Computed values

Task: estimate the optB86b-vdW on r²SCAN geometries result for Zn diffusing by the vacancy mechanism in purple gold [Fm-3m, no. 225] (Al-site substitutional–vacancy pair, vacancy also on the Al site) (remark: not checked against measurements).
Answer: solute-vacancy binding energy (positive if they attract) 0.03 eV

Task: estimate the optB88-vdW on rev-vdW-DF2 geometries result for an ordered monolayer of the carboxylic acid C11H5F17O2 (R-COOH → RCOO* + ½ H2, R = 1H,1H,2H,2H-perfluorodecyl) on clean (100) facet of ZrN (remark: not checked against measurements; a small difference, which magnifies errors).
Answer: reaction energy per added molecule (on going from 2.73 to 3.18 per nm², negative if favourable) -4.2 eV and reaction energy per added molecule (on going from 3.18 to 3.82 per nm², negative if favourable) -4.3 eV

Task: estimate the r²SCAN+rVV10 on rescaled rev-vdW-DF2 geometries result for a layer of atomically adsorbed H on the RuAl(110) face terminated by both Al and Ru (10.5 × 10¹⁴ H atoms/cm²) (remark: the same calculation in rev-vdW-DF2 missed its lab check on pure metals; the slab may have a lower magnetic state).
Answer: mean adsorption energy per H atom (H taken from gaseous ½ H2, negative if exothermic) -0.77 eV

Task: estimate the RPBE on r²SCAN+rVV10 geometries result for (001)-oriented polar orthorhombic Hf0.5Zr0.5O2 (space group Pca2_1) between short-circuited tantalum-terminated TaN(111) electrodes (8 cation planes thick, ordered alloy, rock-salt TaN strained to fit the film, abrupt single-domain model, polarization counted from cubic fluorite, with 1 O removed for each outermost cation at its top interface, at the bottom electrode) (remark: the same calculation in r2SCAN+rVV10 missed its lab check; an electrode reconstructed; includes any change in the interface's bonding).
Answer: change in the electron barrier on polarization switching (pointing away from the electrode minus toward it) -0.86 eV